Simulation summary

Q: What does r2SCAN give for MgZnSn [P63mc]?
A: The interband ε2 (0.5 eV) is 12, the interband ε2 (0.75 eV) is 20, the interband ε2 (1 eV) is 21, the interband ε2 (1.25 eV) is 17, the interband ε2 (1.5 eV) is 21 and the interband ε2 (2 eV) is 69.

Task: estimate the r2SCAN result for Ga2 Pd2 Y1 [I4/mmm].
Answer: electrons per atom (filled shells, Y 4d) 1.9, band centre from the Fermi level (filled shells, Y 4d) -2.41 eV, electrons per atom (filled shells, Pd 4d) 9.2, band centre from the Fermi level (filled shells, Pd 4d) -3.52 eV, electrons per atom (filled shells, Ga 4s) 1.1 and band centre from the Fermi level (filled shells, Ga 4s) -7.08 eV